Simulation summary

## TlGeAsO₆ in P312, No. 149
HSE06 results
calculated band gap: 2.3 eV

## Ca₅La in P6̄2m, No. 189
r2SCAN results
net moment: 0.0 μB per atom

## Cs₃In₃(PO₄)₄ in C2/c, No. 15
r2SCAN results
energy of formation: -2.3 eV per atom

## C₉H₁₂N₂O₃ in P1̄, No. 2
r2SCAN+rVV10 results
nearest neighbours (C–H): 1.08 Å
nearest neighbours (C–O): 1.21 Å
nearest neighbours (C–N): 1.30 Å
nearest neighbours (C–C): 1.38 Å